intermetallic ScNbFe₄ (#216)
functional: r2SCAN meta-GGA
ε2^inter(0.5 eV): 31
ε2^inter(0.75 eV): 32
ε2^inter(1 eV): 45
ε2^inter(1.25 eV): 32
ε2^inter(1.5 eV): 35
ε2^inter(2 eV): 30

intermetallic CaScTaIr₂ (#119)
functional: r2SCAN meta-GGA
ε2^inter(0.5 eV): 63
ε2^inter(0.75 eV): 32
ε2^inter(1 eV): 26
ε2^inter(1.25 eV): 18
ε2^inter(1.5 eV): 17
ε2^inter(2 eV): 14

intermetallic RuIr₆Ga (#123)
functional: r2SCAN meta-GGA
ε2^inter(0.5 eV): 105
ε2^inter(0.75 eV): 70
ε2^inter(1 eV): 69
ε2^inter(1.25 eV): 72
ε2^inter(1.5 eV): 73
ε2^inter(2 eV): 47

intermetallic Ti₂TaW₆ (#12)
functional: r2SCAN meta-GGA
ε2^inter(3 eV): 19
ε2^inter(5 eV): 21

KPaS₂ (potassium protactinium sulfide) (#166)
functional: r2SCAN+rVV10
ε2^inter(3 eV): 0.76
ε2^inter(5 eV): 6.4

intermetallic YPtAl₁₁ (#12)
functional: r2SCAN meta-GGA
ε2^inter(0.5 eV): 184
ε2^inter(0.75 eV): 112
ε2^inter(1 eV): 77
ε2^inter(1.25 eV): 60
ε2^inter(1.5 eV): 47
ε2^inter(2 eV): 28

SrLaPd2Ge4 (Amm2)
functional: r2SCAN meta-GGA
ε2^inter(0.5 eV): 53
ε2^inter(0.75 eV): 33
ε2^inter(1 eV): 22
ε2^inter(1.25 eV): 15
ε2^inter(1.5 eV): 14
ε2^inter(2 eV): 13

LiCaSnN (I4mm)
functional: r2SCAN meta-GGA
ε2^inter(3 eV): 7.5
ε2^inter(5 eV): 6.3